{"compound": "ZnSr2N2", "space_group": "I4/mmm, No. 139", "system": "temperature: 300, doping: 20", "method": "r2SCAN", "computed band gap with spin-orbit coupling, negative for an overlap [eV]": 1.12}
{"compound": "Bi2SeCl", "space_group": "R-3m", "method": "r2SCAN", "computed band gap with spin-orbit coupling, negative for an overlap [eV]": 0.02}
{"compound": "ZnTbSbTe", "space_group": "P3m1, No. 156", "system": "temperature: 300, doping: 20", "method": "r2SCAN's bands with HSE06's correction to the gap (with spin-orbit coupling)", "remark": "4f levels left out", "computed band gap with spin-orbit coupling, negative for an overlap [eV]": 0.52}
{"compound": "vacancy-ordered double perovskite rubidium hexachloropalladate", "method": "r2SCAN's bands with HSE06's correction to the gap (with spin-orbit coupling)", "computed band gap with spin-orbit coupling, negative for an overlap [eV]": 2.26}
{"compound": "vacancy-ordered double perovskite cesium platinum iodide", "system": "temperature: 300, doping: 20", "method": "r2SCAN's bands with HSE06's correction to the gap (with spin-orbit coupling)", "computed band gap with spin-orbit coupling, negative for an overlap [eV]": 1.06}
{"compound": "UOBr4", "space_group": "I4/m, No. 87", "system": "temperature: 600, doping: 20", "method": "r2SCAN's bands with HSE06's correction to the gap (with spin-orbit coupling)", "computed band gap with spin-orbit coupling, negative for an overlap [eV]": 1.98}
{"compound": "GaGe2Te", "space_group": "R3m, No. 160", "system": "temperature: 300, doping: 20", "method": "r2SCAN's bands with HSE06's correction to the gap (with spin-orbit coupling)", "computed band gap with spin-orbit coupling, negative for an overlap [eV]": 0.77}
{"compound": "Zn4P2Se", "space_group": "I-4m2, No. 119", "system": "temperature: 300, doping: 18", "method": "r2SCAN's bands with HSE06's correction to the gap (with spin-orbit coupling)", "computed band gap with spin-orbit coupling, negative for an overlap [eV]": 1.18}